First-principles data

crystal; space group; method; result
V-Ni-Ga compound VNi5Ga4; P4/mmm; r2SCAN; "resistivity times mean free path along worst axis 13.9 ×10⁻¹⁶ Ω m²; spin polarisation of current 3 %"
SrAu3Sn2; C2/m; r2SCAN; resistivity times mean free path along worst axis 29.9 ×10⁻¹⁶ Ω m²
LaC; C2/m; r2SCAN; resistivity times mean free path along worst axis 31.7 ×10⁻¹⁶ Ω m²
La5IrIn; P4/mmm; r2SCAN; resistivity times mean free path along worst axis 39.6 ×10⁻¹⁶ Ω m²
Ti4Mo3Ni; Pmmm; r2SCAN; resistivity times mean free path along worst axis 12.1 ×10⁻¹⁶ Ω m²
plutonium platinum hydride PuPtH6; R-3m; r2SCAN; resistivity times mean free path along worst axis 53.4 ×10⁻¹⁶ Ω m²
Ta-V-Ni compound TaVNi14; P4/mmm; r2SCAN; "resistivity times mean free path along worst axis 27.6 ×10⁻¹⁶ Ω m²; spin polarisation of current 24 %"
In-Ga-Sn compound InGaSn5; P4/mmm; r2SCAN; resistivity times mean free path along worst axis 11.0 ×10⁻¹⁶ Ω m²
copper phosphide Cu5P; C2/m; r2SCAN; resistivity times mean free path along worst axis 12.9 ×10⁻¹⁶ Ω m²
Ca-La-Co compound CaLa8Co4; C2/m; r2SCAN; resistivity times mean free path along worst axis 44.6 ×10⁻¹⁶ Ω m²
Ba-Mg-Ag compound BaMg4Ag4; I4/m; r2SCAN; resistivity times mean free path along worst axis 18.8 ×10⁻¹⁶ Ω m²
Sc-Pd-Ag compound Sc2PdAg; P4/mmm; r2SCAN; resistivity times mean free path along worst axis 8.64 ×10⁻¹⁶ Ω m²
Ti-Nb-Au-Zn compound TiNbAuZn; Pmmm; r2SCAN; resistivity times mean free path along worst axis 14.7 ×10⁻¹⁶ Ω m²
La-Cu-Zn compound La2Cu5Zn; Cmcm; r2SCAN; resistivity times mean free path along worst axis 30.9 ×10⁻¹⁶ Ω m²
NbZn2Ga; P4/mmm; r2SCAN; resistivity times mean free path along worst axis 18.3 ×10⁻¹⁶ Ω m²
Zr5CAs3; P63/mcm; r2SCAN; resistivity times mean free path along worst axis 32.4 ×10⁻¹⁶ Ω m²
scandium hafnium telluride Sc2HfTe4; C2/m; r2SCAN+rVV10; resistivity times mean free path along worst axis 79.6 ×10⁻¹⁶ Ω m²
lanthanum nickel boride LaNi2B; P6222; r2SCAN; resistivity times mean free path along worst axis 26.1 ×10⁻¹⁶ Ω m²
Sc6GaP2S3; C2/m; r2SCAN; resistivity times mean free path along worst axis 29.9 ×10⁻¹⁶ Ω m²
Sc-Zr-Cu compound ScZrCu; I4mm; r2SCAN; "resistivity times mean free path along worst axis 30.3 ×10⁻¹⁶ Ω m²; spin polarisation of current 10 %"
Ti-Mo-Rh compound Ti4Mo3Rh; Pmmm; r2SCAN; resistivity times mean free path along worst axis 10.1 ×10⁻¹⁶ Ω m²
MnNiPd14; P4/mmm; r2SCAN; "resistivity times mean free path along worst axis 11.1 ×10⁻¹⁶ Ω m²; spin polarisation of current 16 %"
hafnium tin germanide Hf5SnGe2; I4/mcm; r2SCAN; resistivity times mean free path along worst axis 25.7 ×10⁻¹⁶ Ω m²
AuAs2Te; P2/m; r2SCAN; resistivity times mean free path along worst axis 17.1 ×10⁻¹⁶ Ω m²
La4GeSbTe2; P2/m; r2SCAN+rVV10; resistivity times mean free path along worst axis 35.2 ×10⁻¹⁶ Ω m²
GdVB4; Pbam; r2SCAN; "resistivity times mean free path along worst axis 60.7 ×10⁻¹⁶ Ω m²; spin polarisation of current 9 %"
YCo4B4; P42/nmc; r2SCAN; resistivity times mean free path along worst axis 48.3 ×10⁻¹⁶ Ω m²
Ti-Nb-Zn compound Ti3NbZn2; P4/mmm; r2SCAN; resistivity times mean free path along worst axis 43.1 ×10⁻¹⁶ Ω m²
Zr3InN; P-1; r2SCAN; "resistivity times mean free path along worst axis 38.2 ×10⁻¹⁶ Ω m²; spin polarisation of current 0.0 %"
Mg-In-Ga compound MgIn8Ga6; R-3; r2SCAN; resistivity times mean free path along worst axis 14.5 ×10⁻¹⁶ Ω m²
copper germanide Cu3Ge; I4/mmm; r2SCAN; resistivity times mean free path along worst axis 11.5 ×10⁻¹⁶ Ω m²
potassium protactinium plutonium sulfide K3PaPu2S6; C2/m; r2SCAN+rVV10; "resistivity times mean free path along worst axis 651 ×10⁻¹⁶ Ω m²; spin polarisation of current 100 %"